Simulation summary

When In2HgS4 (Fd-3m, cubic) is calculated with DFT (r2SCAN), the ΔHf is -0.64 eV atom⁻¹.
When Be2BaAs2 (I4/mmm, tetragonal) is calculated with r²SCAN+rVV10, the ΔHf is -0.80 eV atom⁻¹.
When Nb2TaRbO8 (Cmmm, orthorhombic) is calculated with r²SCAN+rVV10, the ΔHf is -2.92 eV atom⁻¹.
We ran DFT (r2SCAN) on Ta2Sr2K2Cs3O8F3 (C2/m, monoclinic) and found that its ΔHf is -2.92 eV atom⁻¹.